[r²SCAN] baddeleyite-type hafnium oxide, arsenic atom occupying a hafnium lattice site, spin state with total moment 1 μB for defect charge 0 and 0 μB for defect charge -1 (remark: one charge is never the lowest (negative U); such values missed their lab check): full width at half maximum of the emission band at 0 K for electron capture at charge 0 = 0.57 eV